First-principles data

crystal & symmetry & case & functional & calculated band gap [eV] \\
\hline
Au2 Sc2 Zn3 & No. 12 & (100)-oriented surface, 4.4 Å thick film & DFT-HSE06 & 0.00 \\